Computed values

At the r²SCAN level, NaNbS6 (Cc) shows an electrons per atom (filled shells, Nb 4d) of 3.9, an electrons per atom (filled shells, S 3p) of 4.3 and a band centre from the valence band top (filled shells, S 3p) of -3.41 eV.
At the r²SCAN level, ZnCo₂Ta₂ (P4/mbm) shows a mean Bader charge (Ta) of 1.13 e, a mean Bader charge (Co) of -1.07 e and a mean Bader charge (Zn) of -0.13 e.
At the r²SCAN level, Fe₂LaSiP (I4mm) shows an elastic constant (C11) of 212 GPa, an elastic constant (C12) of 50.7 GPa, an elastic constant (C13) of 67.6 GPa, an elastic constant (C33) of 101 GPa, an elastic constant (C44) of 91.3 GPa and an elastic constant (C66) of 79.7 GPa.
At the r²SCAN level, Ir₂WNb (Pmmm) shows a states at the Fermi level per eV per atom of its element (Nb 4d) of 0.69, a states at the Fermi level per eV per atom of its element (W 5d) of 0.79 and a states at the Fermi level per eV per atom of its element (Ir 5d) of 0.38.
At the r²SCAN level, NbYSrBaO₆ (P222) shows an electron density of states mass of 2.3 m_e, an effective density of conduction states at 300 K of 8.7e+19 per cm³, a distance to the next conduction band of 0.00 eV, a hole mass of 2.9 m_e, a hole density of states mass of 3.8 m_e and an effective density of valence states at 300 K of 1.8e+20 per cm³.
At the r²SCAN level, ZnTlF₆ (R-3) shows a sizes of spin moments (with spin-orbit coupling, Zn) of 0.25 μB and a net spin moment (with spin-orbit coupling) of 1.00 μB per formula unit.
According to r2SCAN+rVV10, Bi₂PtTe (R-3m) has an interband ε2 (3 eV) of 8.5 and an interband ε2 (5 eV) of 3.0.
At the HSE level, La₅S₄Br (R-3m) shows a calculated band gap of 0.0 eV.
According to r²SCAN, Ni₄Y₂GeAs₃ (P-4m2) has a states at the Fermi level of 0.45 per eV per atom.
At the r²SCAN level, In₂Mg₃La (C2/m) shows a width of hyperbolic range of 0.00 eV and a mean interband ε2 from 800 to 2500 nm of 46.
According to r2SCAN+rVV10, Pu₅NaBr₁₂ (C2/m) has a states at the Fermi level of 0.66 per eV per atom.
According to r²SCAN, HoSm₄N₅ (I4) has an electron effective mass of 0.16 m_e.
According to r2SCAN + SOC, AlIn₂NaF₆ (Fm-3m) has a valence spin splitting of 0.00 meV, a valence spin splitting coefficient α of 0.00 eV Å, a conduction spin splitting of 0.00 meV and a conduction spin splitting coefficient α of 0.00 eV Å.
According to r²SCAN, Ta2NiGa3 (P63/mmc) has a states at Fermi level with spin-orbit coupling of 0.34 per eV per atom.
At the r2SCAN+rVV10 level, ErTlP₂Se₆ (P2₁) shows a band centre from the valence band top (filled shells, Se 4p) of -2.64 eV.
According to r2SCAN+rVV10, FrGaSeS (P-1) has an electron density of states mass of 1.6 m_e, an effective density of conduction states at 300 K of 5.3e+19 per cm³, a distance to the next conduction band of 0.31 eV, a hole mass of 1.9 m_e, a hole density of states mass of 3.7 m_e and an effective density of valence states at 300 K of 1.8e+20 per cm³.
According to r2SCAN+U, CsLi2CeCl6 (R-3) has a site moments (Ce) of 0.99 μB.
At the r²SCAN level, Mn₂NdSi₂ (I4/mmm) shows a mean interband ε2 from 800 to 2500 nm of 21.
According to r2SCAN+rVV10, ordered Hg₀.₅Cd₀.₅Cl₂ (C2/m) has a hole density of states mass of 4.2 m_e, an effective density of valence states at 300 K of 2.2e+20 per cm³ and a distance to the next valence band of 0.01 eV.
According to HSE, Cs2NaWCl6 (Fm-3m) has a calculated band gap of 3.1 eV.
According to r2SCAN+rVV10 shifted to the HSE06 gap, C14H9MnO7 (P-1) has a refractive index at long wavelengths of 1.80, an electronic permittivity of 3.24, a refractive index at 589 nm of 1.86, a birefringence at long wavelengths of 0.143, a birefringence at 589 nm of 0.169 and a Abbe number of 18.
At the r²SCAN level, CoFe₉Mn₃ (P1) shows a formation energy of 0.1 eV/atom.
At the r²SCAN level, Sn₂Cu₄Sc₃ (P-62m) shows a bulk modulus of 98 GPa.
At the r2SCAN+rVV10 level, AsP (R-3m) (remark: metallic, and in good metals electrons carry most of the heat) shows a bulk over shear modulus of 1.46, a longitudinal sound speed of 4.21 km/s, a transverse sound speed of 2.52 km/s, a mean sound speed of 2.79 km/s, a Debye temperature of 304 K and a minimum lattice thermal conductivity of 0.69 W/(m K).